DFT results

We ran DFT (r2SCAN) on Y₃Mg₃Zn₂Ga (space group #189) and found that its width of hyperbolic range is 0.00 eV and its mean interband ε2 from 800 to 2500 nm is 35.